Computed values

Compound; Symmetry; Functional; Result
cubic Au1 Cu1 In1 La1; F-43m; r2SCAN; DOS at E_F with SOC 0.40 per eV per atom
CoFeP2O7; P1; r2SCAN+U; "Pugh ratio (K/G) 2.31; speed of longitudinal sound waves 7.03 km/s; shear-wave speed c_s 3.68 km/s; average acoustic velocity 4.12 km/s; Debye temperature (Θ_D) 552 K; κ_L,min 1.6 W m⁻¹ K⁻¹"
Ba5Cr3O13; P21; r2SCAN+U; "5p-projected electron count per Ba site in the occupied bands 5.9; centre of gravity of the occupied Ba 5p states with respect to the top of the valence band -12.08 eV; 3d-projected electron count per Cr site in the occupied bands 3.9; centre of gravity of the occupied Cr 3d states with respect to the top of the valence band -5.52 eV; 2p-projected electron count per O site in the occupied bands 4.9; centre of gravity of the occupied O 2p states with respect to the top of the valence band -4.06 eV"
CaPd4In6; P-6m2; r2SCAN; "average atomic basin volume of calcium from Bader analysis 15.8 Å³; average atomic basin volume of palladium from Bader analysis 22.0 Å³; average atomic basin volume of indium from Bader analysis 20.9 Å³"